DFT results

Task: estimate the r²SCAN+rVV10 result for an O atom (in C5MoO5; bonded to C; 2.7 Å above the adsorbate-free surface's top heavy atom; one of 4 alike) of the adsorbed product of the step Mo(CO)6 → Mo(CO)5* + CO on β-Si3N4(0001) surface with 6.0 NH2 and 6.0 NH groups per nm² (surface coverage 0.67 nm⁻²) (remark: the product may have lower forms).
Answer: d(O–C) 1.15 angstrom

Q: What does r2SCAN meta-GGA give for a peroxide defect formed by hole self-trapping (charge state +2) in amorphous In-Ga-Zn-O (In:Ga:Zn = 1:3:2) (on atoms at most a few Å from an O site at the VB maximum, starting bond distances to Zn/Zn/In = 1.89/1.98/2.04 Å) (remark: a learned potential made the glass; not checked against measurements, and a related check on crystals missed; a single hole may be bound too weakly; one site in one model; the holes would rather be in the valence band)?
A: The trap depth Ec − Et (+/2+) is 1.73 eV and the trap level Et − Ev (+/2+) is -0.14 eV.

Task: estimate the LDA on rescaled PBEsol geometries result for the Rh(100) surface [Fm-3m] (without surface reconstruction) (remark: not checked against measurements).
Answer: surface formation energy 3.0 J/m^2

Task: estimate the r²SCAN+rVV10 result for wurtzite-type GaN with scandium substituted on 29.2% of the cation sites (zero stress, one Ga34Sc14N48 special quasirandom structure (SQS)).
Answer: Bader charge of Ga (average) 1.65 e, Bader charge of Sc (average) 1.89 e and Bader charge of N (average) -1.72 e